Task: estimate the r2SCAN result for an In atom (bonded to 5 O; to 6 O without the defect; 2.35 Å from the defect) at an O vacancy (charge +2; the missing O was bonded to 4 In; nearest metals In at 2.3 Å, In at 2.3 Å, In at 2.3 Å, In at 2.5 Å and In at 3.3 Å) in amorphous oxide of In and Zn in the atomic ratio 1:1 (remark: such values missed their lab check, which had only other elements; a learned potential made the glass; the structure isn't a minimum in HSE06; includes a lasting rearrangement of the glass).
Answer: quadrupole coupling constant C_Q of ¹¹⁵In 274 MHz and asymmetry parameter η of the electric field gradient tensor 0.49

Task: estimate the r2SCAN result for an In atom (bonded to 6 O at 2.07 to 2.37 Å) in non-crystalline InGaZnO4 (defect-free, quenched sample 4) (remark: such values missed their lab check, which had only other elements; a learned potential made the glass).
Answer: quadrupole coupling constant C_Q of ¹¹⁵In -109 MHz and asymmetry parameter η of the electric field gradient tensor 0.43

Q: What does LAK on r²SCAN geometries give for an In atom (bonded to 5 O and 1 H; to 6 O without the defect; 1.85 Å from the defect) at an O vacancy holding two H (charge 0; as two H on metals; the missing O was bonded to 1 In and 2 Ga; nearest metals Ga at 1.8 Å, In at 2.1 Å, Ga at 2.5 Å, Zn at 3.3 Å and Ga at 3.4 Å) in a-InGaZnO (In:Ga:Zn = 2:3:1) (remark: such values missed their lab check, which had only other elements; a learned potential made the glass)?
A: The quadrupole coupling constant C_Q of ¹¹⁵In is 192 MHz.

Task: estimate the r2SCAN result for an In atom (bonded to 6 O at 2.07 to 2.40 Å) in amorphous In-Ga-Zn oxide (In:Ga:Zn = 3:1:2) (defect-free, quenched sample 6) (remark: such values missed their lab check, which had only other elements; a learned potential made the glass).
Answer: quadrupole coupling constant C_Q of ¹¹⁵In 293 MHz and asymmetry parameter η of the electric field gradient tensor 0.52

Task: estimate the LAK on r²SCAN geometries result for an In atom (bonded to 5 O; 2.04 Å from the defect) at an O vacancy (charge +2; the missing O was bonded to 2 In and 2 Zn; nearest metals In at 2.0 Å, Zn at 2.4 Å, In at 2.7 Å, Zn at 2.8 Å and In at 3.4 Å) in a-InGaZnO (In:Ga:Zn = 4:1:1) (remark: such values missed their lab check, which had only other elements; a learned potential made the glass; includes a lasting rearrangement of the glass; the sign means little, as η is near 1).
Answer: quadrupole coupling constant C_Q of ¹¹⁵In 287 MHz

Task: estimate the HSE06 on r²SCAN geometries result for an In atom (bonded to 6 O at 2.13 to 2.35 Å) in a-InGaZnO (In:Ga:Zn = 2:2:1) (defect-free, quenched sample 3) (remark: such values missed their lab check, which had only other elements; a learned potential made the glass).
Answer: quadrupole coupling constant C_Q of ¹¹⁵In 143 MHz

Q: What does HSE06 on r²SCAN geometries give for an In atom (bonded to 6 O at 2.09 to 2.61 Å) in a-InGaZnO (In:Ga:Zn = 2:1:2) (defect-free, quenched sample 3) (remark: such values missed their lab check, which had only other elements; a learned potential made the glass)?
A: The quadrupole coupling constant C_Q of ¹¹⁵In is -258 MHz.

Q: What does r2SCAN give for an In atom (bonded to 6 O at 2.07 to 2.27 Å) in amorphous oxide of In and Zn in the atomic ratio 5:1 (defect-free, quenched sample 2) (remark: such values missed their lab check, which had only other elements; a learned potential made the glass)?
A: The quadrupole coupling constant C_Q of ¹¹⁵In is -209 MHz and the asymmetry parameter η of the electric field gradient tensor is 0.72.